DFT results

When rock-salt LaS (space group Fm-3m) is calculated with PET-OMAD-S (machine-learned potential), the bulk modulus K is 102 GPa. When it is measured, the bulk modulus is 89 GPa.

We ran PET-OMAD-S (machine-learned potential) on In (space group R-3m) (remark: doubtful: it relaxed to a cell whose proportions differ from the given one's by over 8%) and found that its bulk modulus K is 41 GPa. Experimentally, In (tetragonal, I4/mmm) has a bulk modulus of 41.1 GPa (298 K).